monoclinic ZrO2 (space group P21/c), Tc on Zr's site, charge +1, spin 1, about C1 symmetry, nucleus: O with 1 Tc at 1.92 Å and 2 Zr at 2.16 to 2.23 Å, 1.92 Å from the atom with the most spin; DD-PBE0 on HSE06 geometries; a_iso(¹⁷O): -4.61 MHz; ¹⁷O dipolar hyperfine coupling T (A∥ = a_iso + 2T): -5.41 MHz; quadrupolar coupling constant χ of oxygen-17: -4.13 MHz; local spin population from Voronoi analysis: 0.083 electrons
a-SiO2 functionalized with OH at 4.1 groups/nm², O atom (in C12H28HfO4; bonded to C and Hf, and to Si of the surface) of reacted Hf(OiPr)4 (split into C9H21HfO3 (on O) and C3H7O (on Si)), adsorbed at an areal density of 0.34/nm²; r²SCAN ΔSCF on r²SCAN+rVV10 geometries (remark: its lab check passed, but had no case like this; one small patch, and a learned potential made the glass; the surface is metastable, as it has a lower form; other products may be lower); O 1s core ionization energy (relative to the vacuum level of the surface with no adsorbate, calibrated using one experimental peak): 538.06 eV; oxygen 1s core-electron binding energy shift (ΔCEBE) from the same level in the substrate: -0.14 eV; O 1s initial-state shift vs. the substrate line: 0.17 eV; ΔBE_final(O 1s) vs. substrate peak: -0.31 eV
formation of RhH2(CH3)(PF3)3 from RhH(PF3)3 and CH4 by gas-phase oxidative addition; r²SCAN-D4//ωB97X-D3(BJ) (remark: the same calculation in ωB97M-V missed its lab check on transition metals' reaction enthalpies); ΔH of reaction at 298 K: 29.7 kJ/mol
YF3(010) slab with one more YF3 unit, reaction Y* + 3 F* + 2 Hacac(g) → YF(acac)2(g) + 2 HF(g) at the added Y atom (originally bonded to 6 F), lateral cell area of 1.66 nm²; rev-vdW-DF2//r²SCAN+rVV10 (remark: r2SCAN+rVV10 missed its lab check on which materials etch); energy of the overall reaction per atom removed: 1.95 eV
argutite (GeO2), silicon substituting for germanium complexed with a germanium vacancy (Si_Ge–V_Ge), charge -3, spin 1/2, about C1 symmetry, nucleus: Ge with 6 O at 1.86 to 1.91 Å, 4.37 Å from the atom with the most spin; PBEsol on HSE06 geometries (remark: the isotropic part lacks core polarization); isotropic component of the germanium-73 hyperfine tensor: 1.04 MHz; b(⁷³Ge) (hyperfine tensor with A∥ = a + 2b): -0.02 MHz
amorphous Ga-Zn-O with Ga:Zn = 5:1, Ga atom (bonded to 4 O at 1.78 to 1.90 Å), melt-quench model no. 5, without defects; HSE06 on r²SCAN geometries (remark: such values missed their lab check; a learned potential made the glass); ⁷¹Ga quadrupolar coupling constant C_Q: -16.4 MHz
zircon (ZrSiO4), oxygen vacancy complexed with a hydrogen interstitial (V_O–H_i), charge +1, atom: Zr with 7 O at 2.04 to 2.28 Å and 1 H at 2.34 Å, 2.3 Å from the defect; r²SCAN ΔSCF (remark: such values missed their lab check, which had only other elements; the H fills the vacancy); ΔBE(Zr 3d) vs. defect-free bulk: 0.46 eV; initial-state term of ΔEB(Zr 3d) (defective minus perfect crystal): 0.53 eV; final-state relaxation contribution to the Zr 3d BE shift from the perfect-lattice value: -0.07 eV
chlorinated (0001) surface of α-Al2O3 bearing 5.1 terminal chlorine atoms and 5.1 bridging OH groups per square nanometer, etch step *AlCl + *O + HF(g) + HF(g) → *AlCl-F + *O-H + HF(g) (HF splitting its H-F bond over AlCl and O, with a second HF as the proton's relay), periodic slab with a lateral area of 1.37 nm²; HSE06-D3(BJ)//r²SCAN+rVV10 (remark: not checked against measurements; a higher saddle may lie on the way; the saddle covers only a later part of the step); activation energy Ea with respect to the adsorbed reactant state: 0.25 eV